Simulation summary

compound	space group	functional	shear modulus [GPa]	Young's modulus [GPa]	Poisson ratio	density [g/cm³]	hydrostatic bulk modulus [GPa]	universal anisotropy index	measured
cubic Hf₃TiN (hafnium titanium nitride)	Pm3̄m	r²SCAN	91.9	230	0.25	11.3	155	0.08	-
orthorhombic YSb₂ (yttrium antimonide)	Cmce	r2SCAN+rVV10	34.8	88.7	0.27	6.67	64.1	0.71	-
tetragonal RbAuO (rubidium gold oxide)	I4/mmm	r²SCAN	13.0	34.1	0.32	6.86	30.7	1.2	-
Cu2O(SO4)	Pnnm	r²SCAN	24.7	65.1	0.32	3.86	55.4	1.6	Cu2O(SO4) (dolerophanite, C2/m): density = 4.16 g/cm³ (single crystal, calculated from X-ray cell)
tetragonal Bi₂OSe₂	P4/nmm	r2SCAN+rVV10	24.7	65.8	0.33	8.24	60.9	4.0	-
cubic HfTi₇N₈ (hafnium titanium nitride)	Fm3̄m	r²SCAN	193	474	0.23	6.64	291	0.13	-
stibivanite-2O (VSb₂O₅)	-	r2SCAN+U	24.7	56.7	0.15	5.16	23.6	2.6	density = 5.26 g/cm³ (stibivanite-2O, calculated from X-ray cell)
BaNd2CuO5	P4/mbm	r²SCAN	65.9	170	0.29	7.19	134	0.26	-
tetragonal LaYS₂F₂	P4mm	r²SCAN	50.4	130	0.29	5.16	105	0.10	-
ScSe5	Cmcm	r2SCAN+rVV10	9.7	26.1	0.35	4.73	24.9	7.5	-
monoclinic Sr₆Y₂Ga₄O₁₅ (strontium yttrium gallium oxide)	C2	r²SCAN	48.6	124	0.28	5.05	92.0	0.24	-
trigonal HfZr₃C₂Se₂	P3m1	r²SCAN	113	274	0.22	8.06	161	0.07	-